DFT results

RhSbSe in Pca21, No. 29 / r²SCAN / electron density-of-states effective mass 1.8 m_0 / electron effective density of states (Nc) at 300 K 6e+19 per cm³ / energy of the next conduction band above the lowest one 0.05 eV / mh* 0.44 m_0 / valence band DOS mass 1.4 m_0 / valence-band effective DOS at 300 K 4.1e+19 per cm³
Ti4FeIr5 in P4/mmm / r²SCAN / titanium 3d occupation number per atom 2.8 / Ti 3d-band center vs. EF (occupied states) -3.23 eV / iron 3d occupation number per atom 6.5 / Fe 3d-band center vs. EF (occupied states) -3.44 eV / iridium 5d occupation number per atom 8.0 / Ir 5d-band center vs. EF (occupied states) -3.79 eV
C8H5NO6 in C2/c, No. 15 / r2SCAN+rVV10 / elastic shear modulus 8.6 GPa / Young's modulus 22.0 GPa / lateral contraction ratio ν 0.29 / density 1.69 g/cm^3 / B 15.0 GPa / elastic anisotropy (universal index) 8.4
CeSeCl in P21/c, No. 14 / r2SCAN+rVV10 / cerium 5d occupation number per atom 1.7 / cerium 4f occupation number per atom 1.2 / mean energy of the filled cerium 4f states measured from the valence band edge -0.27 eV / selenium 4p occupation number per atom 4.6 / mean energy of the filled selenium 4p states measured from the valence band edge -2.47 eV / chlorine 3p occupation number per atom 5.4
ZnPt4Ca2Si3 in P-4m2, No. 115 / r²SCAN / reflectivity (450 nm) 48 % / reflectivity (550 nm) 55 % / reflectivity (633 nm) 63 % / reflectivity (650 nm) 64 %
SnBi3Ag3Se8 in R-3m, No. 166 / HSE / computed minimum vertical gap between the valence and conduction bands 1.04 eV / computed band gap including spin-orbit coupling 0.43 eV / computed minimum direct band gap with spin-orbit coupling 0.96 eV
hexagonal FeNaCs2F6 / r2SCAN+U / electron density-of-states effective mass 25 m_0 / electron effective density of states (Nc) at 300 K 3.1e+21 per cm³ / ΔE to next CB (same spin) 0.02 eV / opposite-spin CB edge relative to the overall CB minimum 0.10 eV / valence band DOS mass 25 m_0 / valence-band effective DOS at 300 K 3.1e+21 per cm³
PtLiTeO6 in P-31c, No. 163 / r²SCAN / D(EF) with spin-orbit interaction 0.54 per eV per atom
La4Rh4O11 in Pm / r²SCAN / computed VBM–CBM gap 0.2 eV
TiCu2Te3 in C2/m, No. 12 / r²SCAN / opaque-surface solar absorptance α_sol 58 % / light transmittance τv of a 10 nm layer 31 % / spectral width of the indefinite-permittivity range 0.00 eV / average interband ε₂ between 800 and 2500 nm 11
CoMg2BaH8 in P-3m1, No. 164 / r²SCAN / Fermi-level density of states 0.14 per eV per atom
CoSr2O3Cl in P21/m, No. 11 / r2SCAN+U / magnetization M 0.0 Bohr magnetons per atom
Co2Rh in C2/m / r²SCAN / Drude plasma frequency 5.47 eV / rms electron group velocity at EF 4.17 ×10⁵ m/s / interconnect figure of merit ρλ 8.81 ×10⁻¹⁶ Ω m² / ħω_p,min 4.97 eV / maximum plasma frequency 6.03 eV / figure of merit ρλ along the optimal transport axis 6.43 ×10⁻¹⁶ Ω m²
Mg2PSe in Cmmm, No. 65 / r²SCAN / C44 42.6 GPa / C55 22.5 GPa / C66 24.5 GPa
Al2BaP2 in P21/c, No. 14 / r²SCAN / zz component of the Ba electric-field-gradient tensor in its principal axis system -3.91 ×10²¹ V/m² / EFG asymmetry (Ba) 0.73 / absolute value of eQV_zz/h at the barium nucleus 22.3 MHz / highest ν_NQR(Ba) 12.1 MHz
Zn3Pt2Sr3 in Cmcm, No. 63 / r²SCAN / D(EF) with spin-orbit interaction 0.51 per eV per atom